{"compound": "ScSn2NbO6", "space_group": "R3m", "method": "GGA-PBEsol", "heat of formation [eV per atom]": -2.33}